tetragonal FeGaSi (I4mm) was studied in DFT (r2SCAN), where its average vacancy-set energy equals 0.77 eV.

tetragonal FeRh5Ga4 (P4/mmm) was studied in DFT (r2SCAN), where its average vacancy-set energy equals 0.24 eV.

Within DFT (r2SCAN), Ta2Ge (I4/mcm) is found to have an average vacancy-set energy of 1.83 eV.

Within DFT (r2SCAN), μ-Nb6Co7 (R-3m) is found to have an average vacancy-set energy of 2.04 eV.

Within DFT (r2SCAN), Ta11V4 (P42/mnm) is found to have an average vacancy-set energy of 3.37 eV.

Within DFT (r2SCAN), tetragonal TcBe3 (P4/mmm) is found to have an average vacancy-set energy of 0.99 eV.

Within DFT (r2SCAN), monoclinic Fe8Co2Si (C2/m) is found to have an average vacancy-set energy of 1.61 eV.

Within DFT-PBEsol, Ni8Si (I4/mmm) is found to have an average vacancy-set energy of 1.43 eV.

CrB-type ZrAl was studied in DFT (r2SCAN), where its average vacancy-set energy equals 2.48 eV.

hexagonal Sr2PdGa3 (P-6m2) was studied in DFT (r2SCAN), where its average vacancy-set energy equals 1.34 eV.

Within DFT (r2SCAN), trigonal Fe5Sn (P-3m1) is found to have an average vacancy-set energy of 0.68 eV.

Within DFT (r2SCAN), orthorhombic LaAu7Zn5 (Imm2) is found to have an average vacancy-set energy of 0.52 eV.

Within DFT (r2SCAN), MnP-type rhodium silicide is found to have an average vacancy-set energy of 2.16 eV.

orthorhombic Dy2InSi2 (Pbam) was studied in DFT (r2SCAN), where its average vacancy-set energy equals 1.16 eV.

Within DFT (r2SCAN), cubic MnCo7 (Im-3m) is found to have an average vacancy-set energy of 1.65 eV.

Within DFT (r2SCAN), triclinic Zr8SnSi7 (P-1) is found to have an average vacancy-set energy of 1.81 eV.